{"formula": "α-cristobalite SiO2(101) with 4.9 single silanols per nm²", "case": "reaction O-V(NEtMe)3* → O-VH(NEtMe)2* + MeN=CHMe (β-hydride elimination; following O-H* + V(NEtMe)4 → O-V(NEtMe)3* + HNEtMe; the grafted V is bonded to one O of the surface), 1.63 nm² cell", "xc": "r2SCAN+rVV10", "V-H distance at the transition state (a bond that the reaction forms) [Å]": 1.69, "C-H distance at the transition state (a bond that the reaction breaks) [Å]": 1.76, "V-N distance at the transition state (a bond that the reaction breaks) [Å]": 2.43, "lower bound on the transition state's imaginary frequency [cm-1]": 182}